Computed values

crystal, symmetry, case, theory, density of states within about 0.4 eV of the Fermi energy [states/eV per atom]
CuRu3Ta2Ti2, "R3m, rhombohedral", "Ni substitutional on Cu (Ni_Cu), on 1 of 4 sublattice sites", HSE, 0.354